Calculated properties

According to DFT (PBEsol), In2Ga2N3Sb [R3m] (under 4 GPa) has a calculated band gap of 0.00 eV. According to TPSS, Ti2ZnAl3 [Cmmm] has a density of states within about 0.2 eV of the Fermi level of 0.503 states/eV per atom. According to hybrid DFT (HSE06), La4Zn4AsP3 [Imm2] has a volume of 21.3 Å³/atom. At the MACE-MPA-0 (machine-learned potential) level, Li2MgHgF6 [R3] (under uniaxial strain of +2% in the [0001] direction) shows a volume of 12.1 Å³/atom.